First-principles data

With r2SCAN+D3(BJ), we obtain for Cu2B2S2TeSe (C2) a m<sub>e</sub>* of 0.41 m_0. With HSE06+D3, we obtain for ordered W<sub>0.5</sub>Mo<sub>0.5</sub>S<sub>2</sub> (Pc) (remark: doubtful) a m<sub>e</sub>* of 0.62 m_0. Calculations on Mg<sub>2</sub>AuGaSe<sub>4</sub> (I-42m) with DFT-PBEsol yield a m<sub>e</sub>* of 0.10 m_0. Calculations on a sheet of BiSbSeTe2 (R-3m) (1 layer) with HISS+SOC yield a m<sub>e</sub>* of 0.12 m_0. With HSE06+D3(BJ), we obtain for USeO<sub>5</sub> (P2<sub>1</sub>/m) (remark: doubtful) a m<sub>e</sub>* of 5.86 m_0. With PBEsol+D3, we obtain for a sheet of Te2SeO7 (Pmn21) (2 layers) a m<sub>e</sub>* of 1.50 m_0. Calculations on Mn<sub>2</sub>Ti<sub>3</sub>O<sub>8</sub> (C2/m) with DFT-r2SCAN (remark: not the ground state) yield a m<sub>e</sub>* of 1.39 m_0. Calculations on MgPb<sub>4</sub>S<sub>4</sub>Se (Imm2) with DFT-PBEsol yield a m<sub>e</sub>* of 0.20 m_0. Calculations on KNa<sub>2</sub>Au<sub>3</sub>P<sub>2</sub> (R-3m) with OFR2 (remark: doubtful) yield a m<sub>e</sub>* of 0.23 m_0. With DFT-PBEsol, we obtain for Cs<sub>2</sub>Rb<sub>3</sub>CuSb<sub>2</sub> (R3m) a m<sub>e</sub>* of 0.19 m_0. Calculations on B5As3Sb2 (C2) with TM (remark: doubtful) yield a m<sub>e</sub>* of 0.29 m_0. With HSEsol, we obtain for Ta<sub>2</sub>Ir<sub>2</sub>AlSb (I-42d) (remark: doubtful) a m<sub>e</sub>* of 0.30 m_0. With HSE06+D3, we obtain for a two-dimensional crystal of TeS<sub>2</sub> (C2) (4L) a m<sub>e</sub>* of 0.88 m_0. Calculations on InGa<sub>3</sub>TeSe<sub>2</sub>S (Pm) with HSE06+D3(BJ) yield a m<sub>e</sub>* of 0.19 m_0. With r2SCAN+D3(BJ)-ATM+SOC, we obtain for K<sub>5</sub>AuI<sub>4</sub> (I4/mmm) a m<sub>e</sub>* of 0.69 m_0. With TASK, we obtain for TlCrVI<sub>6</sub> (P312) a m<sub>e</sub>* of 1.50 m_0.